First-principles data

* a-InZnO (In:Zn = 1:1), metal with a share of the trapped electrons at interstitial H (charge -1; with two electrons trapped on metals): LAK ΔSCF on r²SCAN geometries (remark: not checked against measurements; a learned potential made the glass; most sites may ionize in a larger cell; most sites include a lasting rearrangement of the glass; most sites are probably less stable than at charge +1) scatter (1σ) of the core-level Zn 2p binding-energy shift (over 13 sites where that is Zn) 0.24 eV